DFT (PBE) gives tetragonal WO3 (P4/ncc) (remark: doubtful: it includes the strain energy of another functional's geometry) a heat of formation of -2.24 eV/atom. Experimentally, WO3 (monoclinic, P21/c) has a formation enthalpy of -842.7 kJ/mol (298 K).
LAK predicts that Si-I(001) surface (H-terminated 20.5 Å slab) has an ionization potential of 5.12 eV.
RPBE gives the point defect Au(Mg) (site 1 of 2) in calcium magnesium hydride (CaMg3H8) (No. 71) (substituted fraction x = 1/6) a substitution energy of 2.61 eV.
DFT (PBEsol) predicts that the point defect Bi(Sn) in SnGeO4 (No. 119) (substituted fraction x = 1/5) (remark: doubtful: the moment doesn't fit the electron count, so bands are partly filled on this k-mesh) has a net spin magnetization integrated over the cell of 0.545 μB and a max. atomic spin moment ms of 0.112 μB.
DFT (PBE) predicts that the neutral point defect v(Pt) (next to 4 Cu and 8 Pt) in CuPt intermetallic (No. 123) (simulation box of 24 atoms) has an average outward breathing displacement of the defect's nearest neighbours of -0.053 Å and a maximum host-atom displacement of 0.106 Å.
rev-vdW-DF2 predicts that a sheet of WMoSe4 (C2/m) (2 layers) has an EA of 4.10 eV.
MACE-MPA-0 (machine-learned potential) predicts that W2GeSi3 (No. 99) has a K0 of 272 GPa.
DFT (PBE) gives Mg2SnSiN4 (I-4) a directionally averaged hole effective mass (harmonic mean) of 1.074 m₀.
DFT-LDA gives the (001) surface of TiPtSi (Pnma) (18.3 Å film) an E_vac − EF of 4.50 eV.
DFT-LDA predicts that BaSrHfZrO6 (No. 8) has a theoretical bandgap energy of 3.65 eV.
DFT (PBE) predicts that the (10-10) face of hafnium titanium carbide (HfTiC2) (No. 166) (5.5 Å thick film) has a density of electronic states g(E) within roughly 0.2 eV on either side of the Fermi level of 0.656 states/eV per atom.
DFT (PBEsol) gives the (11-20) face of CoCu intermetallic (No. 187) (7.4 Å thick film) a net spin moment of 0.84 μB per atom.